Simulation summary

compound & symmetry & case & functional & remark & result \\
\hline
Sr,Nb co-doped antipolar orthorhombic Pbca ZrO$_2$ with 6.25% Sr and 12.5% Nb on the cation sites & - & unstressed, disorder represented by a single Zr$_{26}$Nb$_4$Sr$_2$O$_{64}$ quasirandom cell & r2SCAN+rVV10 & not checked against measurements & short lattice constant of the pseudocubic cell 5.043 angstrom; pseudocubic lattice parameter b$_{pc}$, with a$_{pc}$ ≤ b$_{pc}$ ≤ c$_{pc}$ 5.099 angstrom; longest pseudocubic lattice constant 5.273 angstrom \\
beta-gallium oxide & C2/m & calcium-nitrogen pair (CaGa–NO), charge +3, spin 1/2, on the O site with 3 Ga at a mean 1.91 Å and the Ga site with 6 O at a mean 2.00 Å, about C1 symmetry, nucleus: Ga with 4 O at 1.77 to 2.02 Å, 2.6 Å from the atom with the most spin & PBEsol on HSE06 geometries & the isotropic part lacks core polarization & ⁶⁹Ga isotropic hyperfine coupling 87.2 MHz; ⁶⁹Ga anisotropic hyperfine parameter b (A∥ = a + 2b) 7.17 MHz \\